Simulation summary

the gas-phase reaction Pt(CH3)2(CO)2 → Pt(CH3)2(CO) + CO was studied in r2SCAN+rVV10//PBE0-D3(BJ) (remark: not checked against measurements), where its reaction enthalpy at 298 K equals 156.4 kJ/mol. The reaction O-Hf(NEtMe)3* + H2O2 → O-Hf(NEtMe)2(OOH)* + HNEtMe (co-reactant's ligand exchange; following O-H* + Hf(NEtMe)4 → O-Hf(NEtMe)3* + HNEtMe; the grafted Hf is bonded to one O and one OH of the surface) on α-cristobalite SiO₂(101) surface with a single-silanol density of 4.9 nm⁻² (1.63 nm² supercell) was studied in r2SCAN+rVV10, where its Bader charge of the reacting Hf atom at the transition state equals 2.54 e and its Bader charge of the reacting N atom at the transition state equals -1.26 e. Within r²SCAN, an O atom (bonded to 3 In at 2.04 to 2.14 Å) in amorphous In-Ga-Zn oxide (In:Ga:Zn = 5:1:3) (defect-free, quenched sample 4) (remark: such values missed their lab check; a learned potential made the glass; the sign means little, as η is near 1) is found to have a quadrupole coupling C_Q of ¹⁷O of 4.23 MHz and a field-gradient asymmetry η of 0.91. an isolated pair of neutral Al and Re atoms (lowest electronic state found, relative to the separate atoms) was studied in scalar-relativistic r2SCAN (remark: not checked against measurements; lacks spin-orbit coupling, which matters here), where its interaction energy (1.5 Å apart) equals 12.06 eV, its interaction energy (1.6 Å apart) equals 7.084 eV, its interaction energy (1.8 Å apart) equals 1.427 eV, its interaction energy (2 Å apart) equals -0.999 eV and its interaction energy (2.2 Å apart) equals -1.780 eV. a threefold-coordinated Ga atom with one dangling bond and three N neighbours, near the interface between Al₂SiO₅ and GaN(0001) (0.9 Å into the GaN from interface 1, the Ga face, (0001), of GaN against Al2SiO5, total charge +1, reaction: Ga-H + H on an anion → bare Ga + H2) was studied in r²SCAN (remark: one path at one site in one model; the reactants have a lower arrangement; only H's modes are counted, with one too many at the saddle; not checked against measurements), where its zero-point correction to the forward barrier (with hydrogen) equals -0.086 eV, its zero-point correction to the forward barrier (with deuterium) equals -0.061 eV, its zero-point correction to the reverse barrier (with hydrogen) equals -0.019 eV, its zero-point correction to the reverse barrier (with deuterium) equals -0.013 eV, its zero-point correction to the reaction energy (with hydrogen) equals -0.067 eV and its zero-point correction to the reaction energy (with deuterium) equals -0.048 eV. Within rev-vdW-DF2, CH₃Cl* dissociation into CH₃* and Cl* on the Si-terminated C49-TiSi₂(021) surface (a < c < b) (remark: not checked against measurements) is found to have a reaction energy (each species adsorbed separately) of -2.31 eV. atomic Cl adsorbed on bare CoSi2(111), ending in a Si-Co-Si trilayer (adsorbate surface density 0.91 × 10¹⁸ m⁻²) was studied in rev-vdW-DF2, where its shortest bond from adsorbate Cl to surface Si equals 2.20 Å. the gas-phase ion-pair formation e⁻ + Ti(allyl)Cl3 → TiCl3⁻ + allyl⁺ + e⁻ was studied in r2SCAN-D4//ωB97X-D3(BJ) (remark: not checked against measurements), where its thermochemical threshold energy at 0 K equals 8.31 eV.